Computed values

compound & symmetry & system & theory & remark & substitution energy [eV] \\
\hline
Sr3TaAl2O9 & P-3m1, #164 & Ba substitutional on Sr (site 2 of 2), site fraction 1/9 & DFT (r2SCAN) & - & 0.6 \\
Cs2Ni3S4 & P6_3/mmc, #194 & As substitutional on S (site 1 of 2), site fraction 1/16 & DFT (PBEsol) & doubtful & 1.4 \\